Computed values

With ωB97M-V//ωB97X-D3(BJ), we obtain for the gas-phase protolysis SnCl4 + HN(CH3)2 → Sn(N(CH3)2)Cl3 + HCl a heat of reaction ΔH at 298 K of 61.2 kJ mol⁻¹, a reaction Gibbs free energy (T = 100 °C, p = 1 bar) of 63.9 kJ mol⁻¹, a reaction Gibbs free energy (T = 200 °C, p = 1 bar) of 64.9 kJ mol⁻¹, a reaction Gibbs free energy (T = 300 °C, p = 1 bar) of 65.8 kJ mol⁻¹ and a reaction Gibbs free energy (T = 400 °C, p = 1 bar) of 66.7 kJ mol⁻¹. Calculations on the reaction Hf-O + CH3OH → Hf-OCH3 + H-O of one molecule with one Hf-O bond in amorphous HfSiO4 (at one 1.87 Å bond picked for a low product, with the attacked Hf bonded to 6 O, and the leaving O to 2 Hf at an angle of 149° to the bond) with transition-state theory on r²SCAN+rVV10 (remark: not checked against measurements; a learned potential made the glass; other bonds change too; may be several orders of magnitude too high; the search is unsure in glasses with a metal; the attacked bond doesn't fully break; no tunnelling or back reaction) yield a log10(k/s⁻¹) at 25 °C, with the molecule already next to the bond of 8.9 and a log₁₀ of the pseudo-first-order rate constant per bond in s⁻¹, in equilibrium with gas at 1 bar and 25 °C of 5.2. With r2SCAN, we obtain for Ir (fcc) sigma-3 (111)[1-10] symmetric tilt grain boundary containing Co (areal solute density 1/0.77 nm⁻²) (remark: not checked against measurements) a FS segregation energy with the solute in its most stable site on either fracture surface, substitutional site in bulk Ir as zero (negative = bound) of -0.29 eV. With r²SCAN-D4//ωB97X-D3(BJ), we obtain for the gas-phase oxidative addition MoI4 + N2H4 → Mo(NH2)2I4 (remark: the same calculation in ωB97M-V missed its lab check on transition metals' reaction enthalpies) a heat of reaction ΔH at 298 K of -76.5 kJ mol⁻¹. With r²SCAN+rVV10, we obtain for the reaction NH* → N* + H* (decomposition of an adsorbed fragment; the group's H moves to a surface Ge atom that is two bonds from its site) bridging the two atoms of one dimer (Ge and Ge) on clean Ge(001)-(2×1) apart from the reaction site (slab model with a 2.56 nm² lateral cell) (remark: a state with two lone dangling bonds may have a lower, spin-polarized form; other bonds change too; the surface rearranged as it relaxed) a ZPE(final state) − ZPE(initial state) of -0.09 eV. With r²SCAN+rVV10, we obtain for a CuInP2S6-type CuScP2Se6 monolayer (nonpolar reference, fully relaxed) (remark: not checked against measurements) a relative energy (polar phase taken as zero) of 43.38 meV per 10-atom cell. Calculations on an O atom (bonded to 1 In, 1 Ga and 2 Zn; 3.21 Å from the defect) at interstitial H (charge -1; as H on metal; nearest metals Zn at 1.6 Å, Zn at 1.7 Å, In at 2.9 Å, In at 2.9 Å and Zn at 3.0 Å) in amorphous mixed oxide of indium, gallium and zinc in the atomic proportions 1:1:4 with LAK on r²SCAN geometries (remark: such values missed their lab check; a learned potential made the glass; usually not the lowest form at this charge) yield a C_Q(¹⁷O) of 1.70 MHz. Calculations on a suspended (0001)-oriented film, 1.3 nm in thickness, of TaN in P-6m2, No. 187 (thickness 9 atomic layers, two Ta-terminated surfaces, plus an ordered top-side F adlayer, areal density 6.7 at./nm², T = 300 K, I ∥ [11-20]) with PBEsol on rescaled r²SCAN geometries (remark: not checked against measurements; a slightly lower magnetic state may exist) yield a width-normalised ballistic conductance for a chemical potential shift of -0.2 eV of 6.59 G₀/nm, a width-normalised ballistic conductance for a chemical potential shift of -0.1 eV of 6.00 G₀/nm, a width-normalised ballistic conductance for a chemical potential shift of +0.1 eV of 4.71 G₀/nm and a width-normalised ballistic conductance for a chemical potential shift of +0.2 eV of 3.99 G₀/nm. Calculations on a Ru_Si center in zircon-type ZrSiO4 with HSE06 (remark: less sure for a partly filled d or f shell; the host's gap may be too narrow) yield a (-/2-) level relative to the valence band maximum of 5.11 eV, a (-/2-) level's depth below the conduction band minimum of 1.35 eV, a (2-/3-) level relative to the valence band maximum of 5.36 eV and a (2-/3-) level's depth below the conduction band minimum of 1.09 eV. Calculations on As replacing Si at the N-terminated TiN(111)/C54 TiSi2(001) coincidence interface (substituting on the most open Si site, one solute atom per 1.38 nm², matched at 7:19 surface cells, rotated by 4.2°, TiN strained by -3.1% and -3.6%, with a the shortest axis and c the longest) with r2SCAN (remark: not checked against measurements; an idealized interface, with no sites tried inside the TiN) yield a ΔE_seg from a substitutional site in bulk TiSi2 (negative = attractive) of 0.23 eV. Calculations on the gas-phase silylation Cu(iPr-amd) + SiH2Cl2 → Cu(SiHCl2) + HiPr-amd (HiPr-amd: N,N'-diisopropylacetamidine, iPr-amd: N,N'-diisopropylacetamidinate) with ωB97M-V//ωB97X-D3(BJ) yield a quantum tunnelling correction factor at 100 °C from the Eckart model for the highest transition state of 1, a quantum tunnelling correction factor at 200 °C from the Eckart model for the highest transition state of 1, a quantum tunnelling correction factor at 300 °C from the Eckart model for the highest transition state of 1 and a quantum tunnelling correction factor at 400 °C from the Eckart model for the highest transition state of 1. With r2SCAN, we obtain for an O atom (bonded to 2 In and 2 Zn; 2.61 Å from the defect) at an O vacancy holding one H (charge -1; as H on metal; the missing O was bonded to 3 In and 1 Zn; nearest metals In at 2.2 Å, In at 2.2 Å, Zn at 2.3 Å, In at 2.3 Å and In at 3.1 Å) in amorphous In-Zn-O with In:Zn = 1:2 (remark: not checked against measurements; a learned potential made the glass; it may ionize in a larger cell; metals trap two of the electrons, and in HSE06 such forms are almost never as stable as charge +1; without the cell's charged background, about 0.2 eV higher per unit of positive charge; with the core hole its sign may differ) an initial-state O 1s core-level binding energy shift relative to the O average in the defect-free film of 0.12 eV and an initial-state oxygen 1s core-electron binding energy minus that of the same atom without the defect of 0.01 eV.